Simulation summary

According to HSE06, Sn2HfRuO6 in P4/mmm, #123 has a net magnetization of 0.2 Bohr magnetons per atom.
According to RPBE, SrPbSn2O6 in I-42m, #121 (remark: doubtful: it includes the strain energy of another functional's geometry) has an E_f of -1.6 eV atom⁻¹.
According to PBE, SrCoOS in Pmmm, #47 (remark: doubtful) has a spin polarisation near the Fermi level of -76.83 % and a maximum local spin moment of 1.858 μB.
At the PBE level, Co2P in Fm-3m, #225 shows an E_f of -0.6 eV atom⁻¹. Experimentally, Co2P (Pnma) has a formation enthalpy of -196 kJ/mol, or -0.677 eV/atom (298 K).